Computed values

formula & symmetry & system & functional & remark & result \\
\hline
Ga3Ag2Ba & P6/mmm & - & HSE06 hybrid DFT & - & K0 56 GPa \\
marcasite-type OsTe2 & - & (100) face, film thickness 15.8 Å & HSE06 hybrid DFT & doubtful & electron work function 4.6 eV \\